Compound; Space group; Case; Theory; ΔE relative to the P3m1 ordered structure (25% unlike pairs) [meV atom⁻¹]
Al1 Ga1 N2; P3m1; P3m1 ordering, 38% unlike pairs; PET-MAD-S 1.6+D3(BJ) (machine-learned potential); -0.164